With DFT-r2SCAN, we obtain for MgGeP2 (space group I-42d) a vibrational free energy (50 K) of 47 meV/atom, a vibrational free energy (100 K) of 45 meV/atom, a vibrational free energy (200 K) of 32 meV/atom, a vibrational free energy (298 K) of 11 meV/atom, a vibrational free energy (600 K) of -96 meV/atom and a vibrational free energy (1000 K) of -294 meV/atom.

With DFT-r2SCAN, we obtain for Si7C (space group P-43m, #215) a vibrational free energy (50 K) of 69 meV/atom, a vibrational free energy (100 K) of 69 meV/atom, a vibrational free energy (200 K) of 62 meV/atom, a vibrational free energy (298 K) of 48 meV/atom, a vibrational free energy (600 K) of -29 meV/atom and a vibrational free energy (1000 K) of -187 meV/atom.

Calculations on Ba2CaCr2O6 (space group I4/mmm) with r2SCAN+U yield a vibrational free energy (50 K) of 55 meV/atom, a vibrational free energy (100 K) of 53 meV/atom, a vibrational free energy (200 K) of 43 meV/atom, a vibrational free energy (298 K) of 24 meV/atom, a vibrational free energy (600 K) of -72 meV/atom and a vibrational free energy (1000 K) of -257 meV/atom.

Calculations on Ca5Si2N6 (space group C2/m, #12) with DFT-r2SCAN yield a vibrational free energy (50 K) of 72 meV/atom, a vibrational free energy (100 K) of 71 meV/atom, a vibrational free energy (200 K) of 63 meV/atom, a vibrational free energy (298 K) of 48 meV/atom, a vibrational free energy (600 K) of -34 meV/atom and a vibrational free energy (1000 K) of -196 meV/atom.

With DFT-r2SCAN, we obtain for Ba3V4O13 (space group C2/c, #15) a vibrational free energy (50 K) of 67 meV/atom, a vibrational free energy (100 K) of 64 meV/atom, a vibrational free energy (200 K) of 51 meV/atom, a vibrational free energy (298 K) of 29 meV/atom, a vibrational free energy (600 K) of -73 meV/atom and a vibrational free energy (1000 K) of -262 meV/atom.

Calculations on Zr5Ge3 (space group P6_3/mcm, #193) with DFT-r2SCAN yield a vibrational free energy (50 K) of 32 meV/atom, a vibrational free energy (100 K) of 29 meV/atom, a vibrational free energy (200 K) of 12 meV/atom, a vibrational free energy (298 K) of -16 meV/atom, a vibrational free energy (600 K) of -145 meV/atom and a vibrational free energy (1000 K) of -375 meV/atom.

With DFT-r2SCAN, we obtain for Ta3P6TeO24 (space group R3) a vibrational free energy (50 K) of 89 meV/atom, a vibrational free energy (100 K) of 87 meV/atom, a vibrational free energy (200 K) of 78 meV/atom, a vibrational free energy (298 K) of 62 meV/atom, a vibrational free energy (600 K) of -16 meV/atom and a vibrational free energy (1000 K) of -172 meV/atom.

With r2SCAN+U, we obtain for BaCr2(P2O7)2 (space group P-1, #2) a vibrational free energy (50 K) of 95 meV/atom, a vibrational free energy (100 K) of 94 meV/atom, a vibrational free energy (200 K) of 87 meV/atom, a vibrational free energy (298 K) of 75 meV/atom, a vibrational free energy (600 K) of 5 meV/atom and a vibrational free energy (1000 K) of -138 meV/atom.

Calculations on Ba2CaP2 (space group P2_1/c, #14) with r2SCAN+rVV10 yield a vibrational free energy (50 K) of 26 meV/atom, a vibrational free energy (100 K) of 20 meV/atom, a vibrational free energy (200 K) of -4 meV/atom, a vibrational free energy (298 K) of -39 meV/atom, a vibrational free energy (600 K) of -190 meV/atom and a vibrational free energy (1000 K) of -449 meV/atom.

With DFT-r2SCAN, we obtain for Cs2IrF6 (space group P-3m1, #164) a vibrational free energy (50 K) of 39 meV/atom, a vibrational free energy (100 K) of 34 meV/atom, a vibrational free energy (200 K) of 13 meV/atom, a vibrational free energy (298 K) of -18 meV/atom, a vibrational free energy (600 K) of -153 meV/atom and a vibrational free energy (1000 K) of -390 meV/atom.

With DFT-r2SCAN, we obtain for CaSnO3 (space group Pnma) a vibrational free energy (50 K) of 63 meV/atom, a vibrational free energy (100 K) of 61 meV/atom, a vibrational free energy (200 K) of 53 meV/atom, a vibrational free energy (298 K) of 36 meV/atom, a vibrational free energy (600 K) of -51 meV/atom and a vibrational free energy (1000 K) of -222 meV/atom.

Calculations on YbCdSn (space group P-62m, #189) with DFT-r2SCAN yield a vibrational free energy (50 K) of 15 meV/atom, a vibrational free energy (100 K) of 7 meV/atom, a vibrational free energy (200 K) of -25 meV/atom, a vibrational free energy (298 K) of -69 meV/atom, a vibrational free energy (600 K) of -249 meV/atom and a vibrational free energy (1000 K) of -548 meV/atom.